Ca3 O3 S4 V2 (P6₃, #173); DFT-r2SCAN; distance between the nearest vanadium and oxygen atoms 1.69 Å; distance between the nearest vanadium and sulfur atoms 2.22 Å; distance between the nearest calcium and oxygen atoms 2.36 Å
niobium phosphide NbP₂ (C2/m, #12); DFT-r2SCAN; minimum P–P interatomic distance 2.20 Å; distance between the nearest niobium and phosphorus atoms 2.58 Å
I7 Nb3 Te1 (P3m1, #156); r2SCAN+rVV10; distance between the nearest niobium and tellurium atoms 2.71 Å; distance between the nearest niobium and iodine atoms 2.75 Å
O7 P2 W1 (Pa3̄, #205); r2SCAN+U; distance between the nearest phosphorus and oxygen atoms 1.50 Å; distance between the nearest tungsten and oxygen atoms 2.01 Å